Computed values

TiN(001)/monoclinic HfO2(010)/TiN(001) capacitor with excess oxygen (3.7 atoms/nm²), Ti atom (bonded to 5 N at 2.02 to 2.21 Å and 1 H at 2.10 Å; bonded to the added H; in the electrode's outer plane) at H on O's site (2.0 Å into the monoclinic HfO2(010) from the electrode's outer plane) in a stack | r²SCAN (remark: one small model of the interface) | q_Bader(Ti) in the ground state: 1.88 e
baddeleyite (zirconia), Ti dopant on a Zr site adjacent to a N dopant on an O site (TiZr–NO), charge +3, on the O site with 3 Zr at 2.05 to 2.16 Å, atom: Ti with 6 O at 1.91 to 2.54 Å and 1 N at 1.99 Å, part of the defect | r²SCAN | Ti Bader charge q (ground state): 2.21 e
pristine TiN (100) facet, surface Ti atom (bonded to 5 N, and to O and Al of the adsorbate; 0.1 Å below the adsorbate-free surface's top heavy atom) beside the adsorbed product of the step AlMe2(OiPr) → AlMe(OiPr)* + Me*, surface coverage 0.86 nm⁻² | r²SCAN on r²SCAN+rVV10 geometries (remark: the program warned about the relaxation's electronic state; the product may have lower forms) | ground-state q_Bader(Ti): 1.77 e | Q_Bader of Ti (final state, incl. core-hole charge): 1.40 e
interstitial Ti in amorphous Si4O5N2, net charge +1, mean of the cells | r²SCAN (remark: a learned potential made the glass) | Bader charge of Ti in the initial-state minimum before the hop: 1.90 e | total spin moment at the initial state (IS) of the hop: 1 μB | closest-atom distance from Ti at the starting site for migration: 1.89 Å | strain energy of the glass in the initial state of migration: 7.51 eV
interstitial Ti in amorphous AlN, charge state +1, averaged over the lowest-energy site in each cell | r²SCAN (remark: a learned potential made the glass; an electronic state is unsure) | Bader charge of Ti: 1.67 e | total spin magnetic moment: 1 μB
interstitial Ti in amorphous HfSiO4, net charge +3, mean of the cells | r²SCAN (remark: a learned potential made the glass) | Q_Bader(Ti) at the saddle point of the migration path: 1.99 e | transition-state total magnetic moment for migration: 1 μB | Ti nearest-neighbor distance at the top of the migration barrier: 1.84 Å | glass strain energy at the top of the migration barrier: 5.69 eV
AlN(10-10) with 1 ML of NH2 on Al and 1 ML of H on N (1 ML = one per top-layer atom of that element), Ti atom (bonded to 4 Cl, and to 2 N of the surface) of intact adsorbed TiCl4, surface coverage 1.08 nm⁻² | r²SCAN on r²SCAN+rVV10 geometries | ground-state q_Bader(Ti): 2.09 e
Si(100)-(2×1), with one F on each dimer atom, Ti atom (in C6H18N3Ti; bonded to 3 N, and to F of the surface) of reacted Ti(NMe2)4 (split into C6H18FN3Ti (with F from the slab, with no bond to the surface) and C2H6N (on Si)), coverage 0.85 per nm² | r²SCAN on r²SCAN+rVV10 geometries (remark: other products may be lower) | ground-state q_Bader(Ti): 2.06 e | Q_Bader of Ti (final state, incl. core-hole charge): 1.80 e | number of electrons gained by the adsorbate on core-hole formation from Bader analysis, which overestimates the charge transfer: 0.18
4H-silicon carbide [P6_3mc], interstitial C adjacent to a Ti dopant on a Si site (C_i–Ti_Si), 4H polytype, charge -2, on the Si site with 4 C at 1.88 to 1.89 Å and the C site with 4 Si at 1.88 to 1.90 Å, atom: Ti with 5 C at 1.96 to 2.07 Å, part of the defect | r²SCAN | Ti Bader charge q (ground state): 1.71 e
clean anatase-TiO2(101) slab, surface Ti atom (bonded to 5 O, and to I of the adsorbate; 0.8 Å below the adsorbate-free surface's top heavy atom; one of 3 alike) beside intact adsorbed HfI4, surface coverage 0.86 nm⁻² | r²SCAN on r²SCAN+rVV10 geometries (remark: less sure, as electrons probably drifted into a level that the hole pulls down) | Q_Bader of Ti (final state, incl. core-hole charge): 1.96 e
lone titanium atom on a free-standing one-layer 1T-ZrS2 membrane with two S vacancies, one in each face and as near each other as possible, at its final position after adsorption | r²SCAN+rVV10 | Bader charge of Ti: 1.27 e | Hirshfeld spin population of Ti, N↑ − N↓: 0.18 μB
interstitial Ti in amorphous W39Si23N38, initial guess: largest voids, structure relaxed, mean across sites | r²SCAN (remark: a learned potential made the glass) | net atomic charge of Ti from Bader analysis, saddle point of the easiest hop: 1.60 e | Ti Bader volume in the transition state for the lowest-barrier migration hop: 10.3 Å³ | local moment on the Ti atom at the top of the lowest migration barrier: 0.2 μB | first-neighbor distance of Ti at the saddle of the hop with the lowest activation energy: 1.98 Å